compound & space group & system & theory & result \\
\hline
β-TcCl3 & - & - & constrained RPA (on PBEsol's bands without spin) & cRPA Hubbard U for the frontier d bands 2.8 eV; J_H (cRPA, frontier d bands) 0.26 eV; U/W for the frontier d manifold in the constrained random-phase approximation 0.59; ratio of the intersite electron-transfer energy cost to the hopping-induced orbital broadening 0.56 \\
Li2AgO2 & C2/m & bands: r2scan & constrained RPA (on r2SCAN's bands without spin) & cRPA Hubbard U for the frontier d bands 2.8 eV; U/W for the frontier d manifold in the constrained random-phase approximation 2.56; ratio of the intersite electron-transfer energy cost to the hopping-induced orbital broadening 3.23 \\
RbMnCl3 & Pm-3m & - & constrained RPA (on PBEsol's bands without spin) & cRPA Hubbard U for the frontier d bands 4.7 eV; J_H (cRPA, frontier d bands) 0.49 eV; U/W for the frontier d manifold in the constrained random-phase approximation 2.03; ratio of the intersite electron-transfer energy cost to the hopping-induced orbital broadening 3.96 \\
TiHCl2 & C2/m & bands: r2scan & constrained RPA (on r2SCAN's bands without spin) & cRPA Hubbard U for the frontier d bands 4.5 eV; J_H (cRPA, frontier d bands) 0.38 eV; U/W for the frontier d manifold in the constrained random-phase approximation 1.05; ratio of the intersite electron-transfer energy cost to the hopping-induced orbital broadening 2.23 \\